## Mo(110)/m-HfO₂(010)/Mo(110) stack with 5.6 extra O atoms per nm², model's 2 Mo atoms bonded to ten Mo and two O in the electrode in a stack
PBEsol on r2SCAN geometries results
remark: atoms' shifts narrowly missed their lab check; one small model of the interface
mean Mo 3d XPS binding-energy shift (initial-state approximation, referenced to the mean line position inside the electrode): 0.22 eV
minimum initial-state Mo 3d core-level shift relative to the mean line inside the electrode: 0.20 eV
highest Mo 3d binding energy shift in the initial-state approximation, relative to the average binding energy in the electrode interior: 0.24 eV

## amorphous Al2O3 between Mo(110) electrodes, model's 3 Mo atoms bonded to eight Mo, one Al and one O in the electrode in a stack
PBEsol on r2SCAN geometries results
remark: atoms' shifts narrowly missed their lab check; one small model of the interface; the stack has a lower, rebuilt form
mean Mo 3d XPS binding-energy shift (initial-state approximation, referenced to the mean line position inside the electrode): 0.00 eV
minimum initial-state Mo 3d core-level shift relative to the mean line inside the electrode: -0.06 eV
highest Mo 3d binding energy shift in the initial-state approximation, relative to the average binding energy in the electrode interior: 0.08 eV